DFT results

DFT-LDA gives the (010) surface of PtPdTe4 [P21/c] (13.5 Å film) (remark: doubtful: it includes the strain energy of another functional's geometry) a surface energy of 0.6 J/m2.

vdW-DF predicts that the Co₂NiSiGe(11-20) surface [P-6m2] (3.8 Å thick film) has a computed band gap of 0.0 eV.

DFT (PBE) predicts that the Ga₆TaY(1 0 0) surface [I4mm] (6.0 Å thick film) has a computed band gap of 0.0 eV.

r2SCAN+rVV10 predicts that the TiHf₂C₃(0 1 0) surface [Cmmm] (20.3 Å thick film) (remark: doubtful: it includes the strain energy of another functional's geometry) has a surface energy of 2.1 J/m2.

DFT-LDA gives MnCrTe₂ [R3m] (remark: doubtful: it includes the strain energy of another functional's geometry) an energy of formation of 0.6 eV/atom.

DFT (PBE) predicts that the W(Ta) defect in Al₅TaTi₂ [P4/mmm] (1 out of 4) has a density of states within about 0.4 eV of the Fermi level of 0.505 states/eV per atom.

DFT (PBE) gives Al₃P₂As [Cm] an energy of formation of -0.6 eV/atom.

PET-OMAD-S+D3(BJ) (machine-learned potential) predicts that ordered InSe₀.₆₂₅S₀.₃₇₅ [Cm] has an energy of formation of -0.5 eV/atom.

r2SCAN meta-GGA gives B2 CuY a volume of 21 Å³/atom.

r2SCAN+rVV10 gives the GaV₃(0 1 0) surface [Cmmm] (4.2 Å thick film) a computed band gap of 0.0 eV. In the lab, bulk GaV3 (phase not stated) shows a band gap of 0 eV (a metal, no gap).

MACE-MPA-0 (machine-learned potential) gives AlGaO₃ [R3c] an elastic constant C44 of 105.6 GPa, a Poisson's ratio (Hill average) of 0.275, a longitudinal speed of sound in a polycrystal of 8.520 km/s, a transverse speed of sound in a polycrystal of 4.749 km/s and an elastic Debye temperature of 748.2 K.

HSE06+D3(BJ)-ATM gives the (010) surface of Mg2Zn3Te5 [R3m] (4.4 Å film) a computed smallest direct gap of 3.459 eV.

r2SCAN meta-GGA gives the Vac(P) (q = 0) defect in a sheet of FePTe₃ (supercell of 30 atoms) (remark: doubtful) a work function of 4.5 eV.

LDA+U gives SnZrMn₂O₆ [R3] (remark: not the ground state; doubtful: it includes the strain energy of another functional's geometry) an energy of mixing from MnZrO3 and MnSnO3 in the R3c structure of -1.870 meV/atom.

SCAN gives the (110) surface of zinc-blende AlAs [F-43m] (14.2 Å film) an electron affinity of 4.4 eV. As measured, AlAs (F-43m) has an electron affinity of 3.5 eV (300 K).

optB88-vdW gives TiSi₃O₈ [P3m1] a hole mass (harmonic mean over directions) of 1.458 m_e.